Benchmark for CrOF3 (P41)

Lattice constant c: calculated: hybrid DFT (HSE06) 9.109 Å; DFT (r2SCAN) 8.867 Å | measured: 8.921 Å
Lattice constant a: calculated: DFT (r2SCAN) 5.153 Å; hybrid DFT (HSE06) 5.4 Å | measured: 5.174 Å